| compound | space group | theory | result |
|---|---|---|---|
| Ca₂Au₂Al | C2/m, No. 12 | r2SCAN | nearest neighbours (Au–Al) 2.56 Å; nearest neighbours (Ca–Au) 3.08 Å |
| SrCaZr2O6 | Cmmm | r2SCAN | nearest neighbours (Zr–O) 2.08 Å; nearest neighbours (Ca–O) 2.54 Å; nearest neighbours (Sr–O) 2.57 Å |
| Ca₂Ag₃Au₂ | C2/m, No. 12 | r2SCAN | nearest neighbours (Au–Au) 2.77 Å; nearest neighbours (Ag–Ag) 2.80 Å; nearest neighbours (Ag–Au) 2.82 Å; nearest neighbours (Ca–Au) 2.93 Å |
| YPt₅Al₂ | I4/mmm, No. 139 | r2SCAN | nearest neighbours (Pt–Al) 2.58 Å; nearest neighbours (Y–Pt) 2.90 Å |
| Zr₂V₂Rh | I4/mmm, No. 139 | r2SCAN | nearest neighbours (V–V) 2.68 Å; nearest neighbours (Zr–Rh) 2.83 Å |
| Zr₂AuGa | P4/mmm, No. 123 | r2SCAN | nearest neighbours (Zr–Au) 2.98 Å; nearest neighbours (Zr–Ga) 2.98 Å |
| Mg4ZnGa5 | P4/mmm | r2SCAN | nearest neighbours (Ga–Ga) 2.69 Å; nearest neighbours (Zn–Ga) 2.77 Å; nearest neighbours (Mg–Ga) 2.90 Å |
| Ca₂PbSe₃ | Immm, No. 71 | r2SCAN+rVV10 | nearest neighbours (Ca–Se) 2.95 Å; nearest neighbours (Pb–Se) 3.00 Å |
| HfZrNiIr | F4̄3m, No. 216 | r2SCAN | nearest neighbours (Hf–Ir) 2.80 Å; nearest neighbours (Hf–Ni) 2.80 Å; nearest neighbours (Zr–Ni) 2.80 Å |
| Ni3Rh2Pt6 | P-1 | r2SCAN | nearest neighbours (Ni–Pt) 2.63 Å; nearest neighbours (Ni–Rh) 2.66 Å; nearest neighbours (Rh–Pt) 2.67 Å |
| Pt₃In₂Si | Cmcm, No. 63 | r2SCAN | nearest neighbours (Pt–Si) 2.44 Å; nearest neighbours (Pt–In) 2.78 Å |
| LaMo(PO4)2 | P-3m1 | r2SCAN+U | nearest neighbours (P–O) 1.52 Å; nearest neighbours (Mo–O) 2.10 Å; nearest neighbours (La–O) 2.57 Å |
| CaHfO₃ | P4mm, No. 99 | r2SCAN | nearest neighbours (Hf–O) 1.97 Å; nearest neighbours (Ca–O) 2.43 Å |
| HfPdGe | P6̄2m, No. 189 | r2SCAN | nearest neighbours (Pd–Ge) 2.54 Å; nearest neighbours (Hf–Ge) 2.78 Å |
| TlCdScTe3 | P21/m | r2SCAN+rVV10 | nearest neighbours (Cd–Te) 2.77 Å; nearest neighbours (Sc–Te) 2.88 Å; nearest neighbours (Tl–Te) 3.37 Å |
| Li₄MnO₄ | P1̄, No. 2 | r2SCAN+U | nearest neighbours (Mn–O) 1.79 Å; nearest neighbours (Li–O) 1.90 Å |
| CaLa₆Rh₄ | P1, No. 1 | r2SCAN | nearest neighbours (La–Rh) 2.63 Å; nearest neighbours (Ca–Rh) 2.91 Å |
| Sr₂RhPaO₆ | Fm3̄m, No. 225 | r2SCAN | nearest neighbours (Rh–O) 2.01 Å; nearest neighbours (Pa–O) 2.14 Å; nearest neighbours (Sr–O) 2.93 Å |
| MnZrS₄ | P2/m, No. 10 | r2SCAN+rVV10 | nearest neighbours (Mn–S) 2.38 Å; nearest neighbours (Zr–S) 2.54 Å |
| Sc₅NbGa₆ | C2/m, No. 12 | r2SCAN | nearest neighbours (Nb–Ga) 2.84 Å; nearest neighbours (Sc–Ga) 2.87 Å |
| InSiAs | Imm2, No. 44 | r2SCAN+rVV10 | nearest neighbours (Si–As) 2.37 Å; nearest neighbours (Si–Si) 2.40 Å; nearest neighbours (In–Si) 2.58 Å |
| CsKP | P-3m1 | r2SCAN+rVV10 | nearest neighbours (P–P) 2.25 Å; nearest neighbours (K–K) 3.18 Å; nearest neighbours (Cs–K) 3.66 Å |
| Tl₂ErBiS₄ | P2/m, No. 10 | r2SCAN+rVV10 | nearest neighbours (Er–S) 2.73 Å; nearest neighbours (Bi–S) 2.81 Å; nearest neighbours (Tl–S) 3.15 Å |
| La₃NiAl₂O₉ | P3̄m1, No. 164 | r2SCAN+U | nearest neighbours (Al–O) 1.87 Å; nearest neighbours (Ni–O) 1.94 Å; nearest neighbours (La–O) 2.65 Å |
| LiCr₂SbO₆ | R3, No. 146 | r2SCAN+U | nearest neighbours (Sb–O) 1.96 Å; nearest neighbours (Cr–O) 1.97 Å; nearest neighbours (Li–O) 2.01 Å |
| YZr₈ | I4/mmm, No. 139 | r2SCAN | nearest neighbours (Zr–Zr) 3.13 Å; nearest neighbours (Y–Zr) 3.29 Å |
| TiNbGe | I4/mmm, No. 139 | r2SCAN | nearest neighbours (Ti–Ge) 2.61 Å; nearest neighbours (Nb–Nb) 2.67 Å |
| HfNiB₄ | Pbam, No. 55 | r2SCAN | nearest neighbours (B–B) 1.69 Å; nearest neighbours (Ni–B) 2.16 Å; nearest neighbours (Hf–B) 2.48 Å |
| Hf₂SbTe₂ | P2₁/m, No. 11 | r2SCAN+rVV10 | nearest neighbours (Hf–Te) 2.85 Å; nearest neighbours (Hf–Sb) 2.90 Å |
| ZnSn₂Br₆ | C2/c, No. 15 | r2SCAN+rVV10 | nearest neighbours (Zn–Br) 2.41 Å; nearest neighbours (Sn–Br) 2.72 Å |
| Cs₃KCd₂Sn₂ | Pm, No. 6 | r2SCAN | nearest neighbours (Cd–Sn) 2.77 Å; nearest neighbours (K–Sn) 3.90 Å; nearest neighbours (Cs–Sn) 3.94 Å; nearest neighbours (Cs–K) 3.97 Å; nearest neighbours (Cs–Cs) 4.01 Å |
| LaMgAl | P6₃mc, No. 186 | r2SCAN | nearest neighbours (Mg–Al) 2.88 Å; nearest neighbours (La–Al) 3.29 Å |